Calculations on Mo on Al's site in wurtzite AlN [P63mc] (charge 0, spin 1/2, about Cs symmetry, nucleus: Al with 4 N at 1.87 to 1.89 Å, 3.19 Å from the atom with the most spin, mean of 2 alike) with r2SCAN on HSE06 geometries (remark: the ground state is unsure; the isotropic part lacks core polarization) yield an a_iso(²⁷Al) of 11.4 MHz and a ²⁷Al anisotropic hyperfine constant b (A∥ = a + 2b) of 0.87 MHz. Calculations on an aluminum dopant on a hafnium site adjacent to an aluminum dopant on a hafnium site (AlHf–AlHf) in ordered Hf0.5Zr0.5O2 [Pc, No. 7] (polar orthorhombic phase, Hf and Zr in alternate (001) planes, charge -1, spin 1/2, about C1 symmetry, nucleus: Al with 5 O at 1.86 to 2.21 Å, part of the defect, 2.75 Å from the atom with the most spin) with DD-PBE0 on HSE06 geometries (remark: this charge is never the stable one; the isotropic part lacks core polarization) yield an a_iso(²⁷Al) of -4.24 MHz and a ²⁷Al anisotropic hyperfine constant b (A∥ = a + 2b) of 0.57 MHz. With DFT-HSE06, we obtain for a silicon dopant on an aluminum site adjacent to a hafnium dopant on an aluminum site (SiAl–HfAl) in θ-aluminum(III) oxide [C2/m, No. 12] (charge +1, spin 1/2, on the Al site with 4 O at a mean 1.77 Å and the Al site with 6 O at a mean 1.93 Å, about Cs symmetry, nucleus: Al with 4 O at 1.76 to 1.79 Å, 2.99 Å from the atom with the most spin, mean of 2 alike) (remark: this charge is never the stable one; the isotropic part lacks core polarization) an a_iso(²⁷Al) of 11.7 MHz and a ²⁷Al anisotropic hyperfine constant b (A∥ = a + 2b) of 5.54 MHz. Calculations on an iron dopant on a gallium site adjacent to an aluminum dopant on a gallium site (FeGa–AlGa) in wurtzite gallium mononitride (charge 0, spin 5/2, about C1 symmetry, nucleus: Al with 4 N at 1.89 to 1.91 Å, part of the defect, 3.18 Å from the atom with the most spin) with PBEsol on HSE06 geometries (remark: the isotropic part lacks core polarization) yield an a_iso(²⁷Al) of 3.45 MHz and a ²⁷Al anisotropic hyperfine constant b (A∥ = a + 2b) of 0.66 MHz.